Computed values

| compound | space group | functional | remark | RhCo₃Ag₂–RhNi₃Ag₂ mixing energy (Cm endmembers as reference) [meV atom⁻¹] |
|---|---|---|---|---|
| RhCo₂NiAg₂ | P1, No. 1 | GGA-PBEsol | doubtful: the reference from which the result counts may be unsound | 5.402 |